First-principles data

SrLaCuSeS2 (space group Cmcm) by r²SCAN+rVV10 → centre of gravity of the occupied Se 4p states with respect to the top of the valence band -2.63 eV, n(S 3p) per atom summed over filled states 5.0, centre of gravity of the occupied S 3p states with respect to the top of the valence band -2.44 eV
FrCuPaS3 (space group Cmcm) by r²SCAN+rVV10 → centre of gravity of the occupied S 3p states with respect to the top of the valence band -4.01 eV
PaRb2CsS4 (space group C2/m) by r²SCAN+rVV10 → centre of gravity of the occupied Pa 5f states with respect to the top of the valence band -0.87 eV, n(S 3p) per atom summed over filled states 4.8, centre of gravity of the occupied S 3p states with respect to the top of the valence band -1.26 eV
CdTlGeBr5 (space group C2/c) by r²SCAN+rVV10 → centre of gravity of the occupied Ge 4s states with respect to the top of the valence band -6.24 eV, n(Ge 4p) per atom summed over filled states 1.6, n(Br 4p) per atom summed over filled states 5.4, centre of gravity of the occupied Br 4p states with respect to the top of the valence band -2.29 eV